| formula | space group | case | theory | result |
|---|---|---|---|---|
| orthorhombic lutetium orthoaluminate | - | calculated at 300 K | r2SCAN | a-axis κ$_{ph}$ within one 100 nm crystallite 5.8 W/(m K); lattice thermal conductivity κ$_{L}$ of an individual 100 nm crystallite along the b axis 6.6 W/(m K); single-grain lattice thermal conductivity κ$_{l}$ (c axis, 100 nm grain) 6.2 W/(m K) |
| CrZnKF6 | P-31c, no. 163 | - | r2SCAN+U | rms displacement of K along c at 298 K 0.114 Å; root-mean-square displacement of potassium perpendicular to the c axis at 298 K 0.142 Å; rms displacement of Zn along c at 298 K 0.137 Å; root-mean-square displacement of zinc perpendicular to the c axis at 298 K 0.101 Å; rms displacement of Cr along c at 298 K 0.122 Å; root-mean-square displacement of chromium perpendicular to the c axis at 298 K 0.096 Å |
| rhombohedral NiO$_{3}$Pt | R-3 | calculated at 300 K | r2SCAN+U | third- to second-order force ratio F$_{3}$/F$_{2}$ in percent at classical thermal displacements 12; percent of heat-carrying phonon scattering due to four-phonon processes 5; 100 × κ$_{C}$/(κ$_{P}$ + κ$_{C}$) 1 |
| monoclinic O$_{6}$Sr$_{2}$TaYb | P2$_{1}$/c | calculated at 600 K | r2SCAN | a-axis κ$_{ph}$ within one 100 nm crystallite 1.8 W/(m K); lattice thermal conductivity κ$_{L}$ of an individual 100 nm crystallite along the b axis 1.8 W/(m K); single-grain lattice thermal conductivity κ$_{l}$ (c axis, 100 nm grain) 1.8 W/(m K) |